lithium calcium silicate (Cm, No. 8) was studied in DFT-r2SCAN, where its total (electronic + ionic) dielectric constant equals 9.8.
Within DFT-r2SCAN, boron oxide (I-43d, No. 220) is found to have a total (electronic + ionic) dielectric constant of 6.9. As measured, B2O3 (amorphous) has a static permittivity of 3.2 (trace sodium oxide impurity).